compound, system, method, remark, surface work function in the presence of the adsorbate [eV]
pristine Mo(110), "reacted COS (split into CO (on Mo) and S (on Mo)), coverage = 0.89/nm2", r2SCAN on r2SCAN+rVV10 geometries, other products may be lower, 4.85